r²SCAN+rVV10 run on SiO2(101) (α-cristobalite, 4.9 single silanols/nm²), band of the Si-O stretch of OH bonded to Si (mixed with the bend of OH bonded to Si; motion of the slab's own bonds; the lower in wavenumber of 2 such; one mode per cell) at the reacting site after the step Zr-O-H* + HfCl4 → Zr-O-HfCl3* + HCl (earlier: ZrCl4 binds at O-H and loses Cl as HCl, then H2O replaces the grafted group's Cl with OH, releasing HCl (three times)), 1.6 nm² per periodic cell (remark: not checked against measurements; the product may have lower forms) finished: out-of-plane IR intensity per cell = 3.4 km/mol
DFT-PBEsol run on hydroxylated (-111) surface of monoclinic HfO2 with 2.3 terminal OH/nm² and 2.3 bridging OH/nm², band of the skeletal bend at CH bonded to two C (mixed with the C-C stretch of CH bonded to two C; C-N stretch of NH bonded to C and Hf; the highest in wavenumber of 3 such; one mode per cell) at the reacting site after the step OH* + aniline → NHPh* + H2O, 1.3 nm² per periodic cell (remark: not checked against measurements; the product may have lower forms) finished: out-of-plane IR intensity per cell = 8.2 km/mol